Computed values

* IrVSi (space group Pnma): DFT (r2SCAN) mean Bader basin volume (V) 10.3 Å³, mean Bader basin volume (Ir) 21.7 Å³, mean Bader basin volume (Si) 10.1 Å³
* CrMn2Se4 (space group P-1): DFT (r2SCAN) mean Bader basin volume (Mn) 11.7 Å³, mean Bader basin volume (Cr) 10.9 Å³, mean Bader basin volume (Se) 26.8 Å³
* Fe2SrO4 (space group P21/m): r2SCAN+U mean Bader basin volume (Sr) 17.1 Å³, mean Bader basin volume (Fe) 7.6 Å³, mean Bader basin volume (O) 13.8 Å³
* SnIr4Si3 (space group Pm): DFT (r2SCAN) mean Bader basin volume (Ir) 20.0 Å³, mean Bader basin volume (Sn) 15.4 Å³, mean Bader basin volume (Si) 9.6 Å³
* Sc2ZrZn (space group Imm2): DFT (r2SCAN) mean Bader basin volume (Sc) 14.3 Å³, mean Bader basin volume (Zr) 29.4 Å³, mean Bader basin volume (Zn) 27.1 Å³
* Cu8Se3S3 (space group R-3m): DFT (r2SCAN) mean Bader basin volume (Cu) 13.8 Å³, mean Bader basin volume (Se) 22.1 Å³, mean Bader basin volume (S) 22.3 Å³
* Mn3Fe2SiC (space group Cmcm): DFT (r2SCAN) mean Bader basin volume (Mn) 11.4 Å³, mean Bader basin volume (Fe) 10.3 Å³, mean Bader basin volume (Si) 13.8 Å³, mean Bader basin volume (C) 9.4 Å³
* C12H16Cl2N4O5 (space group P-1): r2SCAN+rVV10 mean Bader basin volume (C) 8.6 Å³, mean Bader basin volume (H) 3.6 Å³, mean Bader basin volume (O) 16.9 Å³, mean Bader basin volume (N) 14.5 Å³, mean Bader basin volume (Cl) 33.1 Å³